compound & space group & case & method & result \\
\hline
Mg₃Zn₅S₅Se₃ & P3m1 & neutral vacant zinc site (VZn) (site 1 of 5), simulation box of 64 atoms & DFT (r2SCAN) & computed largest energy gap near the Fermi level 2.064 eV; computed E_LUMO − E_HOMO 0.000 eV \\
Sr2MgAu4Ge3 & P-4m2 & - & hybrid DFT (HSE06) & electronic density of states near the Fermi level (within about 0.4 eV) 0.342 states/eV per atom \\
(10-10)-oriented Sc₂GeSe surface & R-3m & film thickness 6.6 Å & PET-OMat-S (machine-learned potential) & surface energy σ 1.33 J m-2 \\
CsYbCl₃ & R-3m & rubidium on the cesium site (RbCs), 1/7 substitution & HISS+SOC & computed largest energy gap near the Fermi level 3.026 eV; computed E_LUMO − E_HOMO 3.026 eV \\